Computed values

formula  symmetry  system  method  electron affinity χ [eV]
orthorhombic MgGeN2  Pna21  (110) surface, ending in MgN over Mg, from the bulk band edges  HSE06  1.76
ordered Mg0.2Hg0.4Cd0.4Se  I-4m2  (1110) surface, top layer MgHg2Cd2Se5, then MgHg2Cd2Se5, from the bulk band edges  HSE06  5.04
K2AlF5  P4/mmm  (101) surface, top layer half a plane of KF, then 2 F, from the bulk band edges  HSE06  0.28
Zn2P2Se6  R-3  (10-11) surface, ending in Se over Zn, from the bulk band edges  HSE06  3.79
BaZnP2O7  P-1  (001) surface, ending in BaO over 2 O, from the bulk band edges  HSE06  0.54
NiIrF6  P-31c  (0001) surface, top layer half a plane of Ni, then 3 F, from the bulk band edges  HSE06  8.28
GaAl4P5  Imm2  (010) surface, ending in AlP over AlP, AlP and AlP, from the bulk band edges  HSE06  3.81
MgPdF6  R-3  (10-11) surface, top layer half a plane of Mg, then F, from the bulk band edges  HSE06  7.26
ordered ZnSn0.5Si0.5P2  I-4  (101) surface, top layer P, then Zn, from the bulk band edges  HSE06  3.60
SrSi6N8  Imm2  (010) surface, ending in 2 N over N, from the bulk band edges  r²SCAN  2.42
TiSn9O20  C2/m  (11-1) surface, top layer 5 O, then TiSn4, from the bulk band edges  r²SCAN  6.02
Sr2CrMoO6  C2/m  (20-1) surface, top layer half a plane of Cr, then 2 O, from the bulk band edges  HSE06  1.98
AgMgAlF6  P-31c  (0001) surface, ending in half a plane of Ag over 3 F, from the bulk band edges  HSE06  1.65
ordered Mg0.5Cd0.5Te  P3m1  (10-10) surface, top layer MgTe, then CdTe, from the bulk band edges  r2SCAN+rVV10  3.89
KBiP2S7  P21/c  (110) surface, top layer S, then S, from the bulk band edges  r2SCAN+rVV10  3.57
Sr2ZnSi2O7  P-421m  (110) surface, ending in Sr over 2 O, from the bulk band edges  r²SCAN  0.61
AgInSeS  Cc  (11-1) surface, top layer Ag, then S, from the bulk band edges  HSE06  4.96
Cu3Fe4V6O24  P1  (01-1) surface, top layer O, then half a plane of Cu2O2 and VO, from the bulk band edges  HSE06  4.64
chalcopyrite GaAs0.5P0.5  I-42d  (102) surface, top layer Ga2AsP, then Ga2AsP, from the bulk band edges  r²SCAN  3.66
BaC2  C2/c  (10-1) surface, top layer C, then Ba, from the bulk band edges  HSE06  2.05
Al2GeSe  I-42d  (101) surface, top layer half a plane of Al, then Se, from the bulk band edges  HSE06  3.52
LiScF4  I41/a  (112) surface, top layer F, then F and F, from the bulk band edges  r²SCAN  2.61
Sr2Mn3(HPO4)2(PO4)2  P21/c  (100) surface, top layer O, then Sr, from the bulk band edges  r2SCAN+U  1.31
ordered In0.5Ga0.5N  Pmc21  (100) surface, top layer InN, then GaN, from the bulk band edges  r²SCAN  4.13